Within hybrid DFT (HSE06), a Ta atom occupying a Ga lattice site in ZB GaAs (most stable geometry for each charge state) is found to have a (+1/0) charge transition level above the VBM at -1.5% hydrostatic volume change of 0.559 eV, a (+1/0) charge transition level above the VBM at +1.5% hydrostatic volume change of 0.573 eV, a defect level (+1/0) above Ev with -2% biaxial strain in the (001) plane, in the energetically preferred orientation of 0.521 eV, a defect level (+1/0) above Ev with +2% biaxial strain in the (001) plane, in the energetically preferred orientation of 0.475 eV, an ε(+1/0) − E_VBM for the lowest-energy orientation under [110] uniaxial stress at -1% strain of 0.516 eV and an ε(+1/0) − E_VBM for the lowest-energy orientation under [110] uniaxial stress at +1% strain of 0.542 eV.
Within hybrid DFT (HSE06), a Be atom occupying an In lattice site neighboring a Mg atom occupying an In lattice site in zinc-blende InP [F4̄3m] (most stable geometry for each charge state) (remark: the pair may not be bound) is found to have a (0/-2) charge transition level above the VBM at -1.5% hydrostatic volume change of 0.240 eV, a (0/-2) charge transition level above the VBM at +1.5% hydrostatic volume change of 0.349 eV, a defect level (0/-2) above Ev with -2% biaxial strain in the (001) plane, in the energetically preferred orientation of 0.226 eV, a defect level (0/-2) above Ev with +2% biaxial strain in the (001) plane, in the energetically preferred orientation of 0.263 eV, an ε(0/-2) − E_VBM for the lowest-energy orientation under [110] uniaxial stress at -1% strain of 0.252 eV and an ε(0/-2) − E_VBM for the lowest-energy orientation under [110] uniaxial stress at +1% strain of 0.287 eV.
Within hybrid DFT (HSE06), a Ta atom occupying a Hf lattice site neighboring H in an interstitial position in baddeleyite-type HfO₂ (most stable geometry for each charge state) (remark: the supercell may bias an open shell's anisotropy; not checked against measurements) is found to have a (0/-1) charge transition level above the VBM at -1.5% hydrostatic volume change of 5.049 eV, a (0/-1) charge transition level above the VBM at +1.5% hydrostatic volume change of 4.935 eV, a defect level E(0/-1) − Ev, (001) biaxial strain of -2% of 5.154 eV, a defect level E(0/-1) − Ev, (001) biaxial strain of +2% of 4.843 eV, an ε(0/-1) − E_VBM under [100] uniaxial stress at -1% strain of 5.045 eV and an ε(0/-1) − E_VBM under [100] uniaxial stress at +1% strain of 4.916 eV.
Within hybrid DFT (HSE06), a Mg atom occupying a Zr lattice site neighboring a N atom occupying an O lattice site in baddeleyite (ZrO₂) (most stable geometry for each charge state) (remark: the supercell may bias an open shell's anisotropy; its two charges lie on unlike sites or axes; not checked against measurements) is found to have a (+1/0) charge transition level above the VBM at -1.5% hydrostatic volume change of 2.356 eV, a (+1/0) charge transition level above the VBM at +1.5% hydrostatic volume change of 2.447 eV, a defect level E(+1/0) − Ev, (001) biaxial strain of +2% of 2.625 eV, an ε(+1/0) − E_VBM under [100] uniaxial stress at -1% strain of 2.353 eV and an ε(+1/0) − E_VBM under [100] uniaxial stress at +1% strain of 2.436 eV.
A Ge atom occupying an Al lattice site neighboring a Sc atom occupying an Al lattice site in wurtzite AlN [P6₃mc] (most stable geometry for each charge state) was studied in hybrid DFT (HSE06) (remark: its two charges lie on unlike sites or axes; not checked against measurements), where its (+1/-1) charge transition level above the VBM at -1.5% hydrostatic volume change equals 4.681 eV, its (+1/-1) charge transition level above the VBM at +1.5% hydrostatic volume change equals 4.541 eV, its defect level E(+1/-1) − Ev, (001) biaxial strain of -2% equals 4.837 eV, its defect level E(+1/-1) − Ev, (001) biaxial strain of +2% equals 4.367 eV, its ε(+1/-1) − E_VBM for the lowest-energy orientation under [100] uniaxial stress at -1% strain equals 4.655 eV and its ε(+1/-1) − E_VBM for the lowest-energy orientation under [100] uniaxial stress at +1% strain equals 4.564 eV.
Within hybrid DFT (HSE06), an Al atom occupying a La lattice site neighboring a Zr atom occupying a La lattice site in hexagonal La₂O₃ [P3̄m1] (most stable geometry for each charge state) (remark: not checked against measurements) is found to have a (+1/-1) charge transition level above the VBM at -1.5% hydrostatic volume change of 4.675 eV, a (+1/-1) charge transition level above the VBM at +1.5% hydrostatic volume change of 4.647 eV, a defect level E(+1/-1) − Ev, (001) biaxial strain of -2% of 4.805 eV, a defect level E(+1/-1) − Ev, (001) biaxial strain of +2% of 4.457 eV, an ε(+1/-1) − E_VBM for the lowest-energy orientation under [100] uniaxial stress at -1% strain of 4.631 eV and an ε(+1/-1) − E_VBM for the lowest-energy orientation under [100] uniaxial stress at +1% strain of 4.607 eV.
A substitutional Zr atom in cubic diamond (C) (most stable geometry for each charge state) was studied in hybrid DFT (HSE06), where its (0/-1) charge transition level above the VBM at -1.5% hydrostatic volume change equals 4.883 eV, its (0/-1) charge transition level above the VBM at +1.5% hydrostatic volume change equals 4.829 eV, its defect level (0/-1) above Ev with -2% biaxial strain in the (001) plane, in the energetically preferred orientation equals 4.578 eV, its defect level (0/-1) above Ev with +2% biaxial strain in the (001) plane, in the energetically preferred orientation equals 4.396 eV, its ε(0/-1) − E_VBM for the lowest-energy orientation under [110] uniaxial stress at -1% strain equals 4.873 eV and its ε(0/-1) − E_VBM for the lowest-energy orientation under [110] uniaxial stress at +1% strain equals 4.859 eV.
Within hybrid DFT (HSE06), Ca on Al's site next to a vacancy of Al in alpha-Al2O3 [R-3c] (in its lowest form at each charge) (remark: the supercell may bias an open shell's anisotropy; not checked against measurements) is found to have a (-2/-3) charge transition level above the VBM at -1.5% hydrostatic volume change of 2.468 eV, a (-2/-3) charge transition level above the VBM at +1.5% hydrostatic volume change of 2.385 eV, a defect level E(-2/-3) − Ev, (001) biaxial strain of -2% of 2.533 eV, a defect level E(-2/-3) − Ev, (001) biaxial strain of +2% of 2.130 eV, an ε(-2/-3) − E_VBM for the lowest-energy orientation under [100] uniaxial stress at -1% strain of 2.458 eV and an ε(-2/-3) − E_VBM for the lowest-energy orientation under [100] uniaxial stress at +1% strain of 2.402 eV.
A Sc atom occupying a Si lattice site neighboring a vanadium atom occupying a Si lattice site in 4H-SiC (most stable geometry for each charge state) was studied in hybrid DFT (HSE06) (remark: its two charges lie on unlike sites or axes; not checked against measurements), where its (+1/0) charge transition level above the VBM at -1.5% hydrostatic volume change equals 0.064 eV, its (+1/0) charge transition level above the VBM at +1.5% hydrostatic volume change equals 0.043 eV, its defect level E(+1/0) − Ev, (001) biaxial strain of -2% equals 0.049 eV, its ε(+1/0) − E_VBM for the lowest-energy orientation under [100] uniaxial stress at -1% strain equals 0.002 eV and its ε(+1/0) − E_VBM for the lowest-energy orientation under [100] uniaxial stress at +1% strain equals 0.017 eV.
Cu on Al's site in zinc-blende AlAs [F-43m] (in its lowest form at each charge) was studied in hybrid DFT (HSE06) (remark: the spin is unsure; not checked against measurements), where its (0/-1) charge transition level above the VBM at -1.5% hydrostatic volume change equals 0.488 eV, its (0/-1) charge transition level above the VBM at +1.5% hydrostatic volume change equals 0.484 eV, its defect level (0/-1) above Ev with -2% biaxial strain in the (001) plane, in the energetically preferred orientation equals 0.492 eV, its defect level (0/-1) above Ev with +2% biaxial strain in the (001) plane, in the energetically preferred orientation equals 0.308 eV, its ε(0/-1) − E_VBM for the lowest-energy orientation under [110] uniaxial stress at -1% strain equals 0.404 eV and its ε(0/-1) − E_VBM for the lowest-energy orientation under [110] uniaxial stress at +1% strain equals 0.473 eV.
A Bi atom occupying a B lattice site in cubic BAs [F4̄3m] (most stable geometry for each charge state) was studied in hybrid DFT (HSE06) (remark: not checked against measurements), where its (+1/0) charge transition level above the VBM at -1.5% hydrostatic volume change equals 1.044 eV, its (+1/0) charge transition level above the VBM at +1.5% hydrostatic volume change equals 1.061 eV, its defect level (+1/0) above Ev with -2% biaxial strain in the (001) plane, in the energetically preferred orientation equals 0.913 eV, its defect level (+1/0) above Ev with +2% biaxial strain in the (001) plane, in the energetically preferred orientation equals 0.860 eV, its ε(+1/0) − E_VBM for the lowest-energy orientation under [110] uniaxial stress at -1% strain equals 0.954 eV and its ε(+1/0) − E_VBM for the lowest-energy orientation under [110] uniaxial stress at +1% strain equals 0.982 eV.
Within hybrid DFT (HSE06), an Al atom occupying a Si lattice site neighboring a C atom occupying a Si lattice site in beta-Si₃N₄ (most stable geometry for each charge state) (remark: the supercell may bias an open shell's anisotropy; its two charges lie on unlike sites or axes; not checked against measurements) is found to have a (0/-1) charge transition level above the VBM at -1.5% hydrostatic volume change of 1.170 eV, a (0/-1) charge transition level above the VBM at +1.5% hydrostatic volume change of 1.475 eV, a defect level E(0/-1) − Ev, (001) biaxial strain of -2% of 0.702 eV, a defect level E(0/-1) − Ev, (001) biaxial strain of +2% of 1.991 eV, an ε(0/-1) − E_VBM for the lowest-energy orientation under [100] uniaxial stress at -1% strain of 1.311 eV and an ε(0/-1) − E_VBM for the lowest-energy orientation under [100] uniaxial stress at +1% strain of 1.480 eV.